RhIr3ZnB3 (Pmmm, orthorhombic) by r2SCAN → real part of the relative permittivity at 633 nm 4.4, optical dielectric constant (imaginary part, 633 nm) 15
NiIrAsO6 (P-31c, trigonal) by r2SCAN+U → Bader volume averaged over Ni sites 9.2 Å^3, Bader volume averaged over Ir sites 11.3 Å^3, Bader volume averaged over As sites 6.0 Å^3, Bader volume averaged over O sites 11.0 Å^3
Sc3HfZr4 (Pmn2_1, orthorhombic) by r2SCAN → intraband plasma frequency 2.16 eV, vF,rms 1.94 ×10⁵ m/s, product of electrical resistivity ρ and carrier mean free path λ 22.7 ×10⁻¹⁶ Ω m², minimum plasma frequency 1.81 eV, maximum plasma frequency 2.37 eV, resistivity scaling figure of merit ρλ for the best axis 20.1 ×10⁻¹⁶ Ω m²
Ni8RhS8 (Fm-3m, cubic) by r2SCAN → shortest Ni–S bond length 2.13 Å, shortest Rh–S bond length 2.42 Å